Calculated properties

We ran r2SCAN+rVV10 on KLiZn$_2$Cl$_6$ in C2/c, #15 and found that its Li NQCC (absolute value) is 0.070 MHz, its highest-frequency Li NQR line is 0.036 MHz, its electric field gradient V$_{zz}$ at Zn is -2.75 ×10²¹ V/m², its EFG asymmetry (Zn) is 0.86, its Zn NQCC (absolute value) is 8.13 MHz and its highest-frequency Zn NQR line is 2.20 MHz.
When K$_2$CuP in Cmcm, #63 is calculated with r2SCAN+rVV10, the Cu NQCC (absolute value) is 53.9 MHz, the highest-frequency Cu NQR line is 27.0 MHz, the electric field gradient V$_{zz}$ at P is -0.166 ×10²¹ V/m² and the EFG asymmetry (P) is 0.97.